Computed values

crystal, space group, system, theory, ground-state Bader charge of As [e], change in As Bader charge relative to the perfect crystal [e]
zinc-blende GaAs, F-43m, "interstitial As, charge -1, atom: As with 2 Ga at 2.34 to 2.38 Å and 1 As at 2.37 Å, part of the defect", DFT-r2SCAN, -0.49, 0.18